Computed values

DFT (r2SCAN) run on Rb2Co2NpS4 (C2/m, no. 12) finished: band centre from the Fermi level (filled shells, Np 5f) = -0.74 eV, electrons per atom (filled shells, S 3p) = 4.9, band centre from the Fermi level (filled shells, S 3p) = -3.76 eV
DFT (r2SCAN) run on Ta3Mo2Pd (P4/mmm, no. 123) finished: nearest neighbours (Ta–Mo) = 2.72 Å, nearest neighbours (Ta–Pd) = 2.83 Å